Calculated properties

ordered Ag3In0.5Ga0.5 (space group No. 123) by r2SCAN -> Drude plasma energy ħΩ_p 8.02 eV, Fermi velocity vF (rms) 12.3 ×10⁵ m/s, ρλ 9.62 ×10⁻¹⁶ Ω m²
BaRh2SnSb (space group No. 129) by r2SCAN -> barium 5d density of states at the Fermi energy per eV per barium atom 0.64, rhodium 4d density of states at the Fermi energy per eV per rhodium atom 0.80, tin 5s density of states at the Fermi energy per eV per tin atom 0.039, tin 5p density of states at the Fermi energy per eV per tin atom 0.70, antimony 5s density of states at the Fermi energy per eV per antimony atom 0.054, antimony 5p density of states at the Fermi energy per eV per antimony atom 0.50